Calculated properties

CuCd2AlS4(101) surface in I-42m
functional: DFT-r2SCAN
ionisation energy: 5.6 eV

ZnGaAsS in R3m, Zn_Ga
functional: r2SCAN, against HSE06's band edges
acceptor ionization energy: 0.12 eV
deepest defect transition level, from the nearer of the VBM and CBM: 0.12 eV

MnNi4Zn3 in I4/mmm
functional: DFT-r2SCAN
atomic volume: 12 A^3/atom

Fe3Al4 in I4/mmm
functional: DFT-r2SCAN
density: 5.16 g cm⁻³
energy relative to competing phases: 56 meV per atom
cohesive energy: 4.25 eV per atom
density of states at the Fermi level: 0.38 per eV per atom

HfRhGe in P-62m
functional: DFT-r2SCAN
density: 12.02 g cm⁻³
energy relative to competing phases: 9 meV per atom
cohesive energy: 6.15 eV per atom
density of states at the Fermi level: 0.56 per eV per atom

LiBa2ReN4 in P21/m
functional: DFT-r2SCAN
ion-clamped dielectric constant (r²SCAN): 4.94

Cd31NiSe32 in P-1
functional: DFT-r2SCAN
calculated band gap: 0.3 eV

LaAuIn in P-62m, neutral La vacancy
functional: DFT-r2SCAN
vacancy-induced change in total magnetic moment: 0.00 Bohr magnetons

YCu6Al6 in Immm
functional: DFT-r2SCAN
density: 5.66 g cm⁻³
energy relative to competing phases: 4 meV per atom
cohesive energy: 4.16 eV per atom
density of states at the Fermi level: 0.23 per eV per atom

Pd6S(011) surface in P21/c
functional: DFT-r2SCAN
electron work function: 5.1 eV

NaAuIn2 in Cmcm
functional: DFT-r2SCAN
atomic volume: 23 A^3/atom

Sc2S in P63/mmc
functional: DFT-r2SCAN
calculated band gap: 0.0 eV

Mo3P in C2/m
functional: DFT-r2SCAN
E_f: -0.2 eV per atom

K16GeSi7Se8S16 in Cm
functional: r2SCAN+rVV10
calculated band gap: 2.6 eV

Mg4HgS5 in Cmc21
functional: G0W0 with spin-orbit coupling
calculated band gap: 3.9 eV

La4Se2Cl3 in P-3m1
functional: r2SCAN+rVV10
atomic volume: 28 A^3/atom

sodalite-type Sr4Al6O12Te
functional: QSGW with the vertex
quasiparticle band gap from QSGW including vertex corrections: 5.56 eV
vertex-corrected QSGW direct band gap: 5.58 eV

Pd3Al in Pm-3m, (100) surface
functional: DFT-r2SCAN
specific surface energy: 1.6 J/m2

Cd7Al8SnSb8Te8 in P1
functional: HSEsol
calculated band gap: 1.2 eV

Sr2CuAl7 in P-4m2
functional: DFT-r2SCAN
net spin moment: 0.0 Bohr magnetons per atom

Rh4Pt5 in I4/mmm, (301) surface
functional: DFT-r2SCAN
electron work function: 5.5 eV

Mg8ZnN6 in P-1
functional: DFT-r2SCAN
shear modulus: 59 GPa
E: 151 GPa

V64MoSi31C32 in P-6m2
functional: DFT-r2SCAN
atomic volume: 11 A^3/atom

CdSe2O5 in C2/c
functional: r2SCAN+rVV10
shear modulus: 18 GPa
E: 48 GPa

ScRh2Sn2 in P4/nmm
functional: DFT-r2SCAN
atomic volume: 20 A^3/atom

W5Si3 in I4/mcm, (112) surface
functional: r2SCAN+rVV10
specific surface energy: 2.8 J/m2

HfTi5N5 in C2/m
functional: DFT-r2SCAN
E_f: -1.8 eV per atom

Hf2AlSi(111) surface in Amm2
functional: DFT-r2SCAN
specific surface energy: 1.8 J/m2

Ca2SiSe4 in Pnma
functional: DFT-r2SCAN
atomic volume: 28 A^3/atom

La3GeTe2 in Immm
functional: r2SCAN+rVV10
net spin moment: 0.0 Bohr magnetons per atom

Cu2Ga2TeSe3 in C2
functional: DFT-HSE06
calculated lowest direct bandgap: 1.35 eV
calculated band gap with SOC: 1.24 eV

Ti4WC5 in C2/m
functional: DFT-r2SCAN
E_f: -0.8 eV per atom